Simulation summary

Within SevenNet-l3i5 (machine-learned potential), trigonal Ta4CN in P-3m1 is found to have an E_form of -0.7 eV/atom.
cubic NbNi3 in Pm-3m was studied in optPBE-vdW, where its net magnetization equals 0.2 μ_B/atom.